zinc(II) oxide (ZnO), interstitial N, +1 charge state, spin-1, near-Cs symmetry
functional: r2SCAN on HSE06 geometries
net spin on all the N atoms: 1.12 electrons
net spin on all the O atoms: 0.72 electrons
net spin on all the Zn atoms: 0.16 electrons

surface reaction Al(CH<sub>3</sub>CH(CH<sub>3</sub>)O)I2(ads) → AlI<sub>2</sub>(ads) + CH<sub>3</sub>CH(CH<sub>3</sub>)O(ads) on the Al termination of Al<sub>3</sub>Ti(110)
functional: harmonic transition-state theory on RPBE//rev-vdW-DF2
log10 of the forward rate constant in s⁻¹ (200 °C): 4.6
log10 of the forward rate constant in s⁻¹ (300 °C): 6.1
log10 of the forward rate constant in s⁻¹ (400 °C): 7.1
log10 of the backward rate constant in s⁻¹ (300 °C, per site at unit coverages): 7.6
log10 of the reaction probability per collision from the gas (300 °C): -0.2

As in place of one Ti atom 4.2 Å below the Al-terminated γ-TiAl(110) surface, indices of the four-atom cell
functional: rev-vdW-DF2
height of As above the clean surface's top atoms: -4.17 Å
displacement of As from the lattice site: 0.02 Å
distance from As to the nearest Ti: 2.58 Å
distance from As to the nearest Al: 2.88 Å
Bader charge of As: -1.37 e
largest displacement of a host atom: 0.27 Å

a bilayer of WSSe (Se-W-S from the bottom) on WSe2 in AbA CbC stacking, sites lettered from the bottom, anions in capitals, strained to a common lattice
functional: HSE06-D3(BJ) on r2SCAN+rVV10 geometries
remark: not checked against measurements
electrostatic potential step (vacuum above minus below): -728.1 mV

La3Tl5 (Cmcm), r2SCAN structure, axes b < a < c
functional: DFT (PBEsol)
ballistic conductance per area (across the (111) plane): 0.245 ×10¹⁵ S/m²

Zr-doped m-HfO<sub>2</sub> (P21/c), 75 cat% Zr, zero stress, one Zr<sub>24</sub>Hf<sub>8</sub>O<sub>64</sub> special quasirandom structure (SQS)
functional: DFT (LDA)
mean static permittivity (at fixed strain): 19.0
lowest principal static permittivity (at fixed strain): 15.5
middle principal static permittivity (at fixed strain): 19.7
highest principal static permittivity (at fixed strain): 21.7

electron-induced heterolytic cleavage TiCl<sub>3</sub>(NH<sub>2</sub>) → TiCl<sub>2</sub>(NH<sub>2</sub>)⁺ + Cl⁻ in the gas phase
functional: CCSD(T)//ωB97X-D3(BJ)
remark: not checked against measurements; some of this molecule's thresholds have a large triples correction
thermochemical threshold energy at 0 K: 8.58 eV

elemental silicon (Si), substitutional B atom paired with a substitutional Au atom, charge 0, spin 1, about C1 symmetry, nucleus: Si with 4 Si at 2.35 to 2.39 Å, 3.6 Å from the atom with the most spin, mean of 2 alike
functional: hybrid DFT (HSE06)
remark: the ground state is unsure
net spin on the atom (in its Voronoi cell): 0.049 electrons
net s spin on the atom (in its PAW sphere): 0.005 electrons
net p spin on the atom (in its PAW sphere): 0.020 electrons
net d spin on the atom (in its PAW sphere): 0.001 electrons

indium zinc oxide (amorphous, 1 In per 3 Zn), H atom (neighbours Zn at 1.75 Å (which has 3 O), In at 1.93 Å (5 O); nearest O at 2.72 and 2.92 Å) at an O vacancy holding one H (charge +1; as H on metal; the missing O was bonded to 2 In and 2 Zn; nearest metals In at 2.1 Å, Zn at 2.2 Å, In at 2.5 Å, Zn at 2.7 Å and Zn at 2.7 Å)
functional: LAK on r2SCAN geometries
remark: such values missed their lab check, which had only other elements; a learned potential made the glass
quadrupole coupling C_Q of ²H: 0.042 MHz
field-gradient asymmetry η: 0.59

the gas-phase reaction NbCl5 + H2 → NbHCl4 + HCl
functional: PBE0-D3(BJ)
remark: not checked against measurements
reaction enthalpy at 298 K: 92.7 kJ/mol
reaction entropy at 298 K and 1 bar: 38 J/(mol K)

uncovered (0001) face of ruthenium, B atom (in BCl2; bonded to 2 Cl, and to 3 Ru of the surface) of reacted BCl3 (split into BCl2 (on Ru) and Cl (on Ru)), surface coverage 0.99 nm⁻²
functional: r2SCAN ΔSCF on r2SCAN+rVV10 geometries
remark: its lab check passed, but had no case like this; other products may be lower
core-level B 1s binding energy (from the Fermi level, calibrated to one measured line): 190.03 eV

MoAl<sub>5</sub> (R-3c), Mo self-interstitial
functional: DFT (r2SCAN)
remark: a host atom left its site as it relaxed; may depend on the cell's size
relaxation volume (192-site supercell): 26.0 Å³
distance from the defect atom to the nearest Al atom: 2.32 Å

ordinary-density a-SiO<sub>2</sub> constructed with a bond-switching algorithm, one H2 molecule, at one supercell's bottleneck, ringed by 7 Si and 7 O atoms and centred 2.39 Å from the nearest atom of the empty host, with a closest H–O contact of 2.39 Å
functional: r2SCAN+rVV10
remark: this method missed its lab check on average over such films; the glass is a bond-switching model
barrier to permeation (highest point of the easiest path through the glass, relative to the free gas): 0.17 eV
barrier to diffusion (highest point of the easiest path through the glass, relative to the lowest site): 0.31 eV
zero-point correction to the barrier to permeation: 0.09 eV

gas-phase dissociative electron attachment e⁻ + AlMe2(OAc) → AlMe2⁻ + OAc
functional: CCSD(T)//ωB97X-D3(BJ)
remark: not checked against measurements
thermochemical threshold energy at 0 K: 5.13 eV

gas-phase dissociative electron attachment e⁻ + GaCl(OEt) → GaCl + OEt⁻
functional: B2GP-PLYP-D3(BJ)//ωB97X-D3(BJ)
remark: not checked against measurements
thermochemical threshold energy at 0 K: -0.07 eV

HCN adsorbed on Si-terminated tetragonal MoSi2(112)
functional: RPBE//rev-vdW-DF2
remark: the same calculation in rev-vdW-DF2 missed its lab check on binding energies; the surface itself rearranges
harmonic free energy of adsorption at 10 Pa (200 °C): 0.41 eV
harmonic free energy of adsorption at 10 Pa (300 °C): 0.68 eV
harmonic free energy of adsorption at 10 Pa (400 °C): 0.95 eV